Formula, Symmetry, Method, Theoretical Eg (direct) [eV], Theoretical band gap with SOC [eV]
Ba2NaCsI4, P2_1/c, hybrid DFT (HSE06), 0.93, 0.80